* Ca<sub>2</sub>MnBr<sub>6</sub> [C2/m]: LDA+U (remark: doubtful) electron effective mass m* 1.23 m0
* SrLa<sub>2</sub>S<sub>2</sub>F<sub>4</sub> [I4/mmm]: PBEsol electron effective mass m* 0.54 m0